Si on C's site near the interface of SiO2 on the polar faces of 4H-SiC, 3.8 Å into the 4H-SiC from interface 1, the Si face, (0001), of 4H-SiC against SiO2, at a site bonded to 4 Si by HISS (remark: one site in one model; shallow levels aren't counted) → q(EF = E_VBM), 4H-SiC 1 e, q(EF = EC), 4H-SiC 0.00 e